Computed values

sinoite (N2OSi2), substitutional Bi impurity at the Si site, N↑ − N↓ equivalent to 1 μB at q = -2 and 0 μB at q = -3, higher-lying local minimum at q = -2
functional: HSE06
remark: it has rearranged away from the named sites; one charge is never the lowest (negative U); the same atoms are lower as another defect; one vibration describes it poorly; such values missed their lab check
Huang-Rhys parameter for charge state -2, from the relaxed geometry of charge state -3: 63
accepting-mode phonon energy ħΩ for charge state -2, along the -2/-3 configuration coordinate: 13 meV
Huang-Rhys parameter for charge state -3, from the relaxed geometry of charge state -2: 88
accepting-mode phonon energy ħΩ for charge state -3, along the -2/-3 configuration coordinate: 20 meV
photoluminescence linewidth at 0 K for recombination of a valence-band hole with the defect in charge state -3: 0.44 eV

Cd-doped γ-InSe (space group R3m), 3.12% Cd on the In sublattice, 5.3×10²⁰ cm⁻³, bulk van der Waals crystal, ordered neutral dopants on the site next to 3 Se and 1 In in the layer's lower half along z, lattice fixed at undoped-host r2SCAN+rVV10 values, 3m site, without spin-orbit coupling
functional: HSE06 on r2SCAN+rVV10 geometries
remark: this method missed its lab check; another form is close in energy, and other methods may prefer it
m_opt,c of the pristine host under rigid-band hole doping to the same carrier concentration: 0.240 mₑ
optical effective mass in the plane normal to c of the pure host with the Fermi level rigidly shifted to give the same hole density: 1.33 mₑ

reaction Sc(CH3C(O)CHC(CH2)O)(acac)* → Sc(acac)* + CH3C(O)CHC(CH2)O* on Sc/Si-terminated ScSi(010) (axes c < a < b), acac: acetylacetonate
functional: r2SCAN+rVV10//rev-vdW-DF2
remark: the same calculation in rev-vdW-DF2 missed its lab check; only an estimate, as no saddle converged
energy barrier for the surface reaction from the adsorbed initial state: 2.45 eV

α-cristobalite SiO2(101) surface with 4.9 NH2 groups per nm², etch step (*O)3Si(NH2) + HCl(g) → (*O)3SiCl + NH3(g) (HCl replacing NH2), simulation cell of 1.63 nm²
functional: rev-vdW-DF2//r2SCAN+rVV10
remark: not checked against measurements; a proton is already shared or passed in the adsorbed state; the surface is metastable, as it has a lower form
initial-state adsorption energy E_ad (negative for binding): -0.70 eV

w-Zn0.67Mg0.33O with 4.17% Al and 2.08% compensating vacancies on the cation sublattice, fully relaxed, one Zn29Mg16Al2O48 SQS, uniform switching through the layered hexagonal (P6_3/mmc) structure
functional: HSE06 on r2SCAN+rVV10 geometries
remark: not checked against measurements
polarisation switching barrier: 57.7 meV per formula unit

unmodified HfO2(001) in the monoclinic phase, ordered monolayer of the carboxylic acid C12H22O2 (R-COOH → RCOO* + H*, R = undec-10-enyl, H* on a surface anion), 2.53 × 10¹⁴ molecules/cm², 2 per cell
functional: rev-vdW-DF2
remark: includes a rearrangement of the surface
count of tail torsion angles in the gauche state: 0 per cell
mean molecule–substrate bond count: 2 per molecule
average O(molecule)–Hf(surface) bond distance: 2.19 Å

the gas-phase protolysis MoCp2Cl2 + HCl → MoCpCl3 + CpH
functional: PW6B95-D3(BJ)//ωB97X-D3(BJ)
remark: the same calculation in ωB97M-V missed its lab check on activation energies; spin-contaminated; part of the path wasn't followed, so the barrier may be higher
enthalpy of activation at 298 K (singlet pathway, from separated reactants): 135.3 kJ mol⁻¹

H-covered 4H-SiC(0001) with one adatom bound to each topmost Si, etch step (*C)3SiH + H2O2(g) → (*C)2SiH(OH) + *C(OH) (H2O2 breaking the Si-C back bond), simulation cell of 0.98 nm²
functional: r2SCAN+rVV10
remark: on the hexagonally stacked one of this polytype's two terraces
HOMO level of the slab before the etch step (E_vac = 0): -6.13 eV
vacuum-aligned LUMO level of the starting slab: -3.29 eV

one Br atom on free-standing pristine graphene, at the transition state for passing through
functional: HSE06-D3(BJ) on r2SCAN+rVV10 geometries
remark: bonds of the sheet break open
net spin moment: 1 μB

reaction Rh(EtCp)(cod)* → Rh(cyclo[CH2CH2CHCHCH2CHCHCH])(EtCp)* + H* on Rh(211) precovered with 7.9 O per nm², 1.78 nm² cell, cod: 1,5-cyclooctadiene
functional: rev-vdW-DF2
remark: this method missed its lab check on clean surfaces' barriers; the layer rearranges into a higher form than its reference, and a lower one may exist; it binds differently on the clean surface
transition-state energy relative to that on the clean surface, both referenced to the gas phase: 2.37 eV

ordered Hf0.5Zr0.5O2 (space group Pc), substitutional C impurity at the O site adjacent to a substitutional Ti impurity at the Hf site, polar o-phase, alternating Hf/Zr (001) layers, q = +2, 3-coordinate O site, defect point group C1
functional: RPBE at r2SCAN's lattice
mean separation of the defect's carbon atom from 2 neighbouring oxygen atoms: 1.475 Å

the reaction AlH(hfac)* → Al(hfac)* + H* on Ir(111), hfac: hexafluoroacetylacetonate
functional: RPBE//rev-vdW-DF2
remark: a bond is so stretched that an adsorbate may be little more than its pieces; no saddle was found on the path
energy barrier of the proposed pathway from the adsorbed reactant: 0.16 eV

vacant Si site near the interface of SiO2 on 4H-SiC(1-100), d = 0.2 Å into 4H-SiC (interface 2), bonds to 3 C + 1 O
functional: HISS
remark: one site in one model; one charge is only metastable; the same calculation in HSE06 missed its lab check
-3/-4 trap level above the valence band edge of 4H-SiC: 4.22 eV

β-Si3N4(0001) with 6.0 NH2/nm² and 6.0 NH/nm², band of the scissor of NH2 bonded to Hf (2 modes per cell) at the reacting site after the step N-Hf(NH2)(NMe2)2* + NH3 → N-Hf(NH2)2(NMe2)* + HNMe2 (earlier: Hf(NMe2)4 binds at N-H and loses NMe2 as HNMe2, then NH3 replaces the grafted group's NMe2 with NH2, releasing HNMe2), in-plane cell area of 1.5 nm²
functional: r2SCAN+rVV10
remark: not checked against measurements; the product may have lower forms
out-of-plane IR intensity per cell: 26 km/mol

Al2O3 (space group R-3c), cleavage fracture on a (01-12) plane decorated with Sc_Al substitutional defects, corundum-type structure, 2.05 Sc per nm² or 1 per 2 primitive cells of the plane, neutral cell, cut between atomic planes 1.35 Å apart, with O outermost on both sides
functional: r²SCAN
remark: not checked against measurements; may depend on the slab's thickness
change in relaxed ideal work of fracture per Sc atom (energy at the new surface minus that in the bulk, negative if embrittling): -1.01 eV
relative change in relaxed work of separation with respect to the pure crystal: -8.5 %
relaxed cleavage energy (sum over both faces): 3.60 J m⁻²

rutile F2Mg, Ni in an interstitial position, chemical potentials referenced to the elemental phases
functional: rev-vdW-DF2 with HSE06 band edges
remark: a lower state may be missing; not checked against measurements
formation energy (E_F = E_g/2): 3.86 eV
favored charge state for the Fermi level at the gap center: 1 e